DFT (PBE) gives Al2BiLaO6 [I-42m] (remark: doubtful) a direction-averaged hole mass mh (harmonic mean) of 1.380 m₀.
DFT (PBEsol) gives Li2AgNbO4 [P-6m2] an enthalpy of formation of -1.65 eV atom⁻¹.